First-principles data

PBEsol predicts that Zr2ScPt3Pd3In3 (Imm2) has a heat of formation of -0.84 eV/atom. r2SCAN+SOC gives LaAu4In2 (I4/mmm) a heat of formation of -0.58 eV/atom.